Formula & Symmetry & Case & Functional & Result \\
\hline
orthorhombic PdO$_2$F & C222$_1$ & +3% (010) biaxial strain & PBEsol+DMFT & max. long-lived d moment (PM state) 0.746 Bohr magnetons; largest instantaneous d-shell magnetic moment 1.284 Bohr magnetons \\
tetragonal MnVBaP$_2$ & I-4m2 & -2.25% (001) biaxial strain & PBEsol+DMFT & max. long-lived d moment (PM state) 1.421 Bohr magnetons; largest instantaneous d-shell magnetic moment 2.365 Bohr magnetons; quasiparticle mass renormalisation 2.752 \\
FeRh2S4 & P-1 & - & PBEsol+DMFT & max. long-lived d moment (PM state) 0.835 Bohr magnetons; largest instantaneous d-shell magnetic moment 1.754 Bohr magnetons; quasiparticle mass renormalisation 1.965 \\
monoclinic MoTa$_2$Ge$_2$Si$_4$ & C2 & at a pressure of 12 GPa & PBEsol+DMFT & max. long-lived d moment (PM state) 0.045 Bohr magnetons; largest instantaneous d-shell magnetic moment 1.705 Bohr magnetons; quasiparticle mass renormalisation 1.025 \\
trigonal Mn$_2$YO$_6$ & P-31m & - & PBEsol+DMFT & max. long-lived d moment (PM state) 2.380 Bohr magnetons; largest instantaneous d-shell magnetic moment 2.763 Bohr magnetons \\
orthorhombic Al$_2$Os$_3$Mn & Cmmm & at a pressure of 8 GPa & PBEsol+DMFT & max. long-lived d moment (PM state) 2.459 Bohr magnetons; largest instantaneous d-shell magnetic moment 2.851 Bohr magnetons \\
monoclinic ordered HfZr$_{0.25}$Ti$_{0.75}$O & Cm & - & PBEsol+DMFT & max. long-lived d moment (PM state) 0.087 Bohr magnetons; largest instantaneous d-shell magnetic moment 1.547 Bohr magnetons; quasiparticle mass renormalisation 1.115 \\
cubic AlFeRuCr & F-43m & - & PBEsol+DMFT & max. long-lived d moment (PM state) 1.210 Bohr magnetons; largest instantaneous d-shell magnetic moment 2.289 Bohr magnetons; quasiparticle mass renormalisation 2.156 \\